DFT results

## aqueous conversion of [Pb(C2H3O2)2(H2O)] (roughly square pyramidal, singlet, ligand bound by 4 carboxyl O) to [Pb(C2H3O2)2(H2O)2] (pentagonal pyramidal, singlet, ligand bound by 4 carboxyl O), balanced by liquid water; ligand, in any protonation state: acetate
ωB97M-V/SMD//B3LYP-D4 with no outer waters results
remark: not checked against measurements
ΔG° at 25 °C: 12.4 kJ mol⁻¹

## aqueous conversion of [Cu(NO3)3(H2O)2]⁻ (square pyramidal, doublet, ligand bound by 3 O) to [Cu(NO3)3(H2O)]⁻ (square pyramidal, doublet, ligand bound by 4 O), balanced by liquid water; ligand, in any protonation state: nitrate
PBE0-D3(BJ)/SMD//B3LYP-D4 with no outer waters results
remark: not checked against measurements
ΔG° at 25 °C: -1.8 kJ mol⁻¹

## aqueous conversion of [Hg(C2H3O2)(OH)(H2O)2] (distorted seesaw, singlet, ligand bound by 1 carboxyl O) to [Hg(C2H3O2)(OH)(H2O)] (T-shaped, singlet, ligand bound by 1 carboxyl O), balanced by liquid water; ligand, in any protonation state: acetate
LC-ωPBE-D3(BJ)/SMD//B3LYP-D4 with no outer waters results
remark: not checked against measurements
ΔG° at 25 °C: -11.1 kJ mol⁻¹

## aqueous conversion of [Zr(C4H4O5)(OH)2(H2O)2] (distorted pentagonal bipyramidal, singlet, ligand bound by 1 alcohol OH and 2 carboxyl O, protonated at coordinated alcohol O) to [Zr(C4H4O5)(OH)2(H2O)] (octahedral, singlet, ligand bound by 1 alcohol OH and 2 carboxyl O, protonated at coordinated alcohol O), balanced by liquid water; ligand, in any protonation state: L-malate
LC-ωPBE-D3(BJ)/SMD//B3LYP-D4 with no outer waters results
remark: not checked against measurements
ΔG° at 25 °C: -5.2 kJ mol⁻¹

## the aqueous conversion of [Fe(C2H8N2)2(H2O)2]²⁺ (octahedral, quintet, ligand bound by 4 amine N) to [Fe(C2H8N2)2(H2O)]²⁺ (trigonal bipyramidal, quintet, ligand bound by 4 amine N), balanced by liquid water; ligand, in any protonation state: ethylenediamine
LC-ωPBE-D3(BJ)/SMD//B3LYP-D4 with no outer waters results
remark: not checked against measurements
ΔG° at 25 °C: 6.9 kJ mol⁻¹

## aqueous conversion of [Sc(C4H5O6)(H2O)6]²⁺ (dodecahedral, singlet, ligand bound by 1 alcohol OH and 1 carboxyl O, protonated at alcohol O, carboxyl O and coordinated alcohol O) to [Sc(C4H5O6)(H2O)7]²⁺ (square antiprismatic, singlet, ligand bound by 1 carboxyl O, protonated at alcohol O ×2 and carboxyl O), balanced by liquid water; ligand, in any protonation state: L-tartrate
PBE0-D3(BJ)/SMD//B3LYP-D4 with no outer waters results
remark: not checked against measurements
ΔG° at 25 °C: 7.6 kJ mol⁻¹

## aqueous conversion of [Mg(C6H4O2)(OH)(H2O)2]⁻ (trigonal bipyramidal, singlet, ligand bound by 2 phenolic O) to [Mg(C6H4O2)(OH)(H2O)4]⁻ (octahedral, singlet, ligand bound by 1 phenolic O), balanced by liquid water; ligand, in any protonation state: catecholate
LC-ωPBE-D3(BJ)/SMD//B3LYP-D4 with no outer waters results
remark: not checked against measurements
ΔG° at 25 °C: 35.5 kJ mol⁻¹

## aqueous conversion of [Pb(C2H5O7P2)(H2O)3]⁻ (roughly square pyramidal, singlet, ligand bound by 2 phosphoryl O, protonated at alcohol O and phosphoryl O) to [Pb(C2H5O7P2)]⁻ (trigonal pyramidal, singlet, ligand bound by 3 phosphoryl O, protonated at alcohol O and phosphoryl O), balanced by liquid water; ligand, in any protonation state: 1-hydroxyethane-1,1-diphosphonate
PBE0-D3(BJ)/SMD//B3LYP-D4 with no outer waters results
remark: not checked against measurements
ΔG° at 25 °C: -23.6 kJ mol⁻¹

## aqueous conversion of [Fe(C10H13N2O8)(H2O)] (distorted octahedral, sextet, ligand bound by 2 amine N and 3 carboxyl O, protonated at carboxyl O) to [Fe(C10H13N2O8)] (octahedral, sextet, ligand bound by 2 amine N and 4 carboxyl O, protonated at carboxyl O), balanced by liquid water; ligand, in any protonation state: ethylenediaminetetraacetate
PBE0-D3(BJ)/SMD//B3LYP-D4 with no outer waters results
remark: not checked against measurements
ΔG° at 25 °C: -4.1 kJ mol⁻¹

## aqueous conversion of [Te(H3SiO4)(OH)3] (seesaw, singlet, ligand bound by 1 O, protonated at O ×3) to [TeO(H3SiO4)(OH)] (trigonal pyramidal, singlet, ligand bound by 1 O, protonated at O ×3), balanced by liquid water; ligand, in any protonation state: silicate
r2SCAN-D4/SMD//B3LYP-D4 with no outer waters results
remark: not checked against measurements
ΔG° at 25 °C: 7.6 kJ mol⁻¹

## aqueous conversion of [Co(C6H4O7)(H2O)3]⁻ (octahedral, singlet, ligand bound by 1 alcohol O and 2 carboxyl O) to [Co(C6H5O7)(OH)(H2O)2]⁻ (octahedral, singlet, ligand bound by 1 alcohol O and 2 carboxyl O, protonated at carboxyl O), balanced by liquid water; ligand, in any protonation state: citrate
LC-ωPBE-D3(BJ)/SMD//B3LYP-D4 with no outer waters results
remark: not checked against measurements
ΔG° at 25 °C: -0.5 kJ mol⁻¹

## aqueous conversion of [Fe(H3SiO4)2(H2O)4] (octahedral, quintet, ligand bound by 2 O, protonated at O ×6) to [Fe(H3SiO4)2(H2O)2] (tetrahedral, quintet, ligand bound by 2 O, protonated at O ×6), balanced by liquid water; ligand, in any protonation state: silicate
r2SCAN-D4/SMD//B3LYP-D4 with no outer waters results
remark: not checked against measurements
ΔG° at 25 °C: -3.9 kJ mol⁻¹

## aqueous conversion of [As(C4H2O6)(OH)3]²⁻ (octahedral, singlet, ligand bound by 2 alcohol O and 1 carboxyl O) to [As(C4H3O6)(OH)4]²⁻ (octahedral, singlet, ligand bound by 1 alcohol O and 1 carboxyl O, protonated at alcohol O), balanced by liquid water; ligand, in any protonation state: L-tartrate
ωB97M-V/SMD//B3LYP-D4 with no outer waters results
remark: not checked against measurements
ΔG° at 25 °C: 2.5 kJ mol⁻¹

## the aqueous conversion of [Ge(C6H5O7)]⁻ (distorted trigonal pyramidal, singlet, ligand bound by 1 alcohol O and 2 carboxyl O, protonated at carboxyl O) to [Ge(C6H6O7)(OH)]⁻ (trigonal pyramidal, singlet, ligand bound by 1 alcohol O and 1 carboxyl O, protonated at carboxyl O ×2), balanced by liquid water; ligand, in any protonation state: citrate
ωB97M-V/SMD//B3LYP-D4 with no outer waters results
remark: not checked against measurements
ΔG° at 25 °C: 23.8 kJ mol⁻¹

## aqueous conversion of [Fe(C6H9N3O2)(OH)(H2O)3]²⁺ (octahedral, sextet, ligand bound by 1 carboxyl O and 1 ring N, protonated at amine N and ring N) to [Fe(C6H10N3O2)(OH)2(H2O)3]²⁺ (octahedral, sextet, ligand bound by 1 carboxyl O, protonated at amine N and ring N ×2), balanced by liquid water; ligand, in any protonation state: L-histidinate
PBE0-D3(BJ)/SMD//B3LYP-D4 with no outer waters results
remark: not checked against measurements
ΔG° at 25 °C: 0.3 kJ mol⁻¹

## aqueous conversion of [Ge(C6H4NO2)(OH)3(H2O)] (distorted octahedral, singlet, ligand bound by 1 carboxyl O and 1 ring N) to [Ge(C6H4NO2)(OH)3] (trigonal bipyramidal, singlet, ligand bound by 1 carboxyl O and 1 ring N), balanced by liquid water; ligand, in any protonation state: picolinate
ωB97M-V/SMD//B3LYP-D4 with no outer waters results
remark: not checked against measurements
ΔG° at 25 °C: -11.2 kJ mol⁻¹

## aqueous conversion of [Hf(C6H10NO4)(OH)(H2O)2] (distorted capped trigonal prismatic, singlet, ligand bound by 2 alcohol O, 1 amine N and 1 carboxyl O) to [Hf(C6H11NO4)(OH)2] (octahedral, singlet, ligand bound by 1 alcohol O, 1 alcohol OH, 1 amine N and 1 carboxyl O, protonated at coordinated alcohol O), balanced by liquid water; ligand, in any protonation state: bicinate
r2SCAN-D4/SMD//B3LYP-D4 with no outer waters results
remark: not checked against measurements
ΔG° at 25 °C: -3.3 kJ mol⁻¹

## aqueous conversion of [Al(C2H4NO2)(H2O)4]²⁺ (octahedral, singlet, ligand bound by 1 amine N and 1 carboxyl O) to [Al(C2H5NO2)(OH)(H2O)3]²⁺ (trigonal bipyramidal, singlet, ligand bound by 1 carboxyl O, protonated at amine N), balanced by liquid water; ligand, in any protonation state: glycinate
ωB97M-V/SMD//B3LYP-D4 with no outer waters results
remark: not checked against measurements
ΔG° at 25 °C: 22.5 kJ mol⁻¹

## aqueous conversion of [Ce(H3SiO4)2(H2O)6]⁺ (square antiprismatic, doublet, ligand bound by 2 O, protonated at O ×6) to [Ce(H3SiO4)2(H2O)4]⁺ (octahedral, doublet, ligand bound by 2 O, protonated at O ×6), balanced by liquid water; ligand, in any protonation state: silicate
ωB97M-V/SMD//B3LYP-D4 with no outer waters results
remark: not checked against measurements
ΔG° at 25 °C: 11.4 kJ mol⁻¹

## aqueous conversion of [Hf(C9H6NO)(OH)3(H2O)] (distorted octahedral, singlet, ligand bound by 1 phenolic O and 1 ring N) to [Hf(C9H7NO)(OH)4(H2O)] (octahedral, singlet, ligand bound by 1 phenolic O, protonated at ring N), balanced by liquid water; ligand, in any protonation state: 8-hydroxyquinolinate
ωB97M-V/SMD//B3LYP-D4 with no outer waters results
remark: not checked against measurements
ΔG° at 25 °C: 28.6 kJ mol⁻¹

## aqueous conversion of [Hf(C7H4O3)(OH)2(H2O)3] (distorted capped trigonal prismatic, singlet, ligand bound by 1 carboxyl O and 1 phenolic O) to [Hf(C7H5O3)(OH)3(H2O)] (octahedral, singlet, ligand bound by 2 carboxyl O, protonated at phenolic O), balanced by liquid water; ligand, in any protonation state: salicylate
LC-ωPBE-D3(BJ)/SMD//B3LYP-D4 with no outer waters results
remark: not checked against measurements
ΔG° at 25 °C: -4.6 kJ mol⁻¹

## aqueous conversion of [Mn(C2H4NO2)2(H2O)2] (distorted octahedral, sextet, ligand bound by 2 amine N and 2 carboxyl O) to [Mn(C2H4NO2)2(H2O)3] (octahedral, sextet, ligand bound by 1 amine N and 2 carboxyl O), balanced by liquid water; ligand, in any protonation state: glycinate
PBE0-D3(BJ)/SMD//B3LYP-D4 with no outer waters results
remark: not checked against measurements
ΔG° at 25 °C: 17.9 kJ mol⁻¹

## aqueous conversion of [Sc(C2HO4)(H2O)5]²⁺ (distorted pentagonal bipyramidal, singlet, ligand bound by 2 carboxyl O, protonated at carboxyl O) to [Sc(C2HO4)(H2O)7]²⁺ (dodecahedral, singlet, ligand bound by 1 carboxyl O, protonated at carboxyl O), balanced by liquid water; ligand, in any protonation state: oxalate
ωB97M-V/SMD//B3LYP-D4 with no outer waters results
remark: not checked against measurements
ΔG° at 25 °C: 33.4 kJ mol⁻¹

## aqueous conversion of [SbBr(OH)2(H2O)] (seesaw, singlet) to [SbBr(OH)2] (trigonal pyramidal, singlet), equation balanced using liquid H2O
ωB97M-V/SMD//B3LYP-D4 with no outer waters results
remark: not checked against measurements
ΔG° at 25 °C: -6.6 kJ mol⁻¹

## the aqueous conversion of [Y(C2H7O7P2)(H2O)6]²⁺ (square antiprismatic, singlet, ligand bound by 2 phosphoryl O, protonated at alcohol O and phosphoryl O ×3) to [Y(C2H7O7P2)(H2O)8]²⁺ (capped square antiprismatic, singlet, ligand bound by 1 phosphoryl O, protonated at alcohol O and phosphoryl O ×3), balanced by liquid water; ligand, in any protonation state: 1-hydroxyethane-1,1-diphosphonate
r2SCAN-D4/SMD//B3LYP-D4 with no outer waters results
remark: not checked against measurements
ΔG° at 25 °C: 21.7 kJ mol⁻¹

## aqueous conversion of [Ga(C4H13N3)(H2O)3]³⁺ (octahedral, singlet, ligand bound by 3 amine N) to [Ga(C4H14N3)(OH)(H2O)3]³⁺ (octahedral, singlet, ligand bound by 2 amine N, protonated at amine N), balanced by liquid water; ligand, in any protonation state: diethylenetriamine
ωB97M-V/SMD//B3LYP-D4 with no outer waters results
remark: not checked against measurements
ΔG° at 25 °C: 2.3 kJ mol⁻¹

## aqueous conversion of [Cr(C2HO4)(H2O)4]²⁺ (octahedral, quartet, ligand bound by 2 carboxyl O, protonated at carboxyl O) to [Cr(C2HO4)(H2O)5]²⁺ (octahedral, quartet, ligand bound by 1 carboxyl O, protonated at carboxyl O), balanced by liquid water; ligand, in any protonation state: oxalate
LC-ωPBE-D3(BJ)/SMD//B3LYP-D4 with no outer waters results
remark: not checked against measurements
ΔG° at 25 °C: 0.1 kJ mol⁻¹

## the aqueous conversion of [Ce(C2H6O7P2)(OH)(H2O)5]⁺ (dodecahedral, singlet, ligand bound by 2 phosphoryl O, protonated at alcohol O and phosphoryl O ×2) to [Ce(C2H5O7P2)(H2O)7]⁺ (tricapped trigonal prismatic, singlet, ligand bound by 2 phosphoryl O, protonated at alcohol O and phosphoryl O), balanced by liquid water; ligand, in any protonation state: 1-hydroxyethane-1,1-diphosphonate
ωB97M-V/SMD//B3LYP-D4 with no outer waters results
remark: not checked against measurements
ΔG° at 25 °C: 19.8 kJ mol⁻¹

## the aqueous conversion of [Ru(CH2N5)(CH3N5)(OH)2(H2O)2] (octahedral, doublet, ligand bound by 2 ring N, protonated at ring N) to [Ru(CH2N5)2(OH)(H2O)3] (octahedral, doublet, ligand bound by 2 ring N), balanced by liquid water; ligand, in any protonation state: 5-aminotetrazolate
PBE0-D3(BJ)/SMD//B3LYP-D4 with no outer waters results
remark: not checked against measurements
ΔG° at 25 °C: 6.3 kJ mol⁻¹

## aqueous conversion of [CdBr(H2O)5]⁺ (distorted octahedral, singlet) to [CdBr(H2O)3]⁺ (tetrahedral, singlet), equation balanced using liquid H2O
r2SCAN-D4/SMD//B3LYP-D4 with no outer waters results
remark: not checked against measurements
ΔG° at 25 °C: 20.2 kJ mol⁻¹

## aqueous conversion of [Bi(C6H5O2)(H2O)6]²⁺ (distorted pentagonal bipyramidal, singlet, ligand bound by 1 phenolic O, protonated at phenolic O) to [Bi(C6H5O2)(H2O)5]²⁺ (pentagonal bipyramidal, singlet, ligand bound by 1 phenolic O and 1 phenolic OH, protonated at coordinated phenolic O), balanced by liquid water; ligand, in any protonation state: catecholate
r2SCAN-D4/SMD//B3LYP-D4 with no outer waters results
remark: not checked against measurements
ΔG° at 25 °C: -11.1 kJ mol⁻¹

## aqueous conversion of [PbBr(H2O)4]⁺ (roughly square pyramidal, singlet) to [PbBr(H2O)3]⁺ (seesaw, singlet), equation balanced using liquid H2O
r2SCAN-D4/SMD//B3LYP-D4 with no outer waters results
remark: not checked against measurements
ΔG° at 25 °C: -6.0 kJ mol⁻¹